Computed values

Crystal	Space group	System	Method	Remark	Result
monoclinic Al5InGa2Sb2As6	Pm	-	DFT-PBEsol	-	average volume per atom 25.0 Å^3/atom
trigonal AlB3N2P2	P3m1	-	GFN1-xTB (tight binding)	without LO-TO splitting	highest Γ-point phonon frequency 867 1/cm
hexagonal TiGe	P6_3/mmc	optimized from the NiAs prototype	DFT-PBEsol	-	ΔHf -0.46 eV/atom
monoclinic In2GaAlN4	Pm	+3% equibiaxial strain in (010)	PBE0@PBE	-	calculated minimum vertical band gap 2.049 eV
Y3Sc4InN8	Pmmm	-	DFT-PBEsol	without LO-TO splitting	highest Γ-point phonon frequency 653 1/cm
monoclinic PbS2O5	P2_1/c	+3% equibiaxial strain in (001), other strain components zero	HSE06@PBE	-	calculated Eg 4.97 eV
orthorhombic Tl2ClI	Amm2	ε_[100] = -4.5%, uniaxial	MACE-MPA-0 (machine-learned potential)	-	lowest Γ-point phonon frequency excluding acoustic modes (imaginary reported as negative) -33.42 1/cm
SnGe3O7	C2	-	MACE-MPA-0+D3(BJ) (machine-learned potential)	-	ΔHf -1.71 eV/atom
PdPtGeSi	Pm	-	PET-OMat-S (machine-learned potential)	-	average volume per atom 16.0 Å^3/atom
orthorhombic YTaO4 (yttrium tantalate)	Cmmm	-	LAK	doubtful	average electron effective mass 0.94 m_e
monoclinic K2Ge2Se5	P2_1/m	+4.5% shear, axes [001] and [010]	MS2	doubtful: the k-points may have missed a band edge, or a crossing of bands	calculated Eg 2.24 eV
AgCuAu2Sn2	Immm	-1.5% uniaxial strain along [001]	DFT-PBE	-	a 4.090 angstrom; b lattice parameter 4.293 angstrom; cell length c 13.57 angstrom; theoretical density 11.19 g/cm³; mean nearest-neighbor separation 2.771 angstrom; distance from tin to the closest atom in its first coordination shell 2.760 angstrom